Calculated properties

Within DD-r2SCAN, a Hg-on-Hf substitution (Hg_Hf) in m-hafnium(IV) oxide (total magnetization (μB): 1 for q = -3, 0 for q = -4, metastable minimum for q = -3) (remark: one charge is never the lowest (negative U); it has rearranged away from the named sites; the host also self-traps holes; such barriers missed their lab check, and real ones can be far lower) is found to have a Marcus capture barrier (hole capture at charge -4) of 1.35 eV.
Within r²SCAN, Mn at a substitutional site (Mn_Si) in elemental silicon (total spin moment of 4 μB in the -1 charge state and 5 μB in the -2 charge state) (remark: one charge would lose its carrier to a band; such barriers missed their lab check, and real ones can be far lower) is found to have a Marcus capture barrier (electron capture at charge -1) of 0.13 eV and a Marcus capture barrier (hole capture at charge -2) of 1.94 eV.